Simulation summary

We ran rev-vdW-DF2 on the band of the O-H stretch of hydrogen-bonded OH bonded to Si (the lower in wavenumber of 2 such; one mode per cell) at the reacting site after the step O-Ru(EtCp)* + N2H4 → O-Ru(NHNH2)* + EtCpH (earlier: Ru(EtCp)(dmpd) binds at O-H and loses dmpd as Hdmpd; dmpd = 2,4-dimethylpentadienyl) on α-cristobalite SiO2(101) with 4.9 single silanols per nm² (1.6 nm² cell) (remark: the product may have lower forms) and found that its bond length averaged over the stretching bonds is 1.035 angstrom.